Computed values

crystal; system; theory; result
gaseous LuH⁺; doublet, cation of: lutetium monohydride; ωB97X-D3(BJ); "net atomic charge of lutetium in the Hirshfeld scheme 1.17 e; net atomic charge of hydrogen in the Hirshfeld scheme -0.17 e; Hirshfeld spin population ρ_spin(Lu) 0.95; Hirshfeld spin population ρ_spin(H) 0.05"
gaseous LuOF⁺; doublet, cation of: fluorooxolutetium; ωB97X-D3(BJ); "net atomic charge of lutetium in the Hirshfeld scheme 1.50 e; net atomic charge of oxygen in the Hirshfeld scheme -0.23 e; net atomic charge of fluorine in the Hirshfeld scheme -0.27 e; Hirshfeld spin population ρ_spin(Lu) 0.06; Hirshfeld spin population ρ_spin(O) 0.93; Hirshfeld spin population ρ_spin(F) 0.01"
gaseous Lu(OH)3; name: trihydroxolutetium; ωB97X-D3(BJ); "net atomic charge of lutetium in the Hirshfeld scheme 0.95 e; net Hirshfeld charge per coordinated OH group -0.32 e"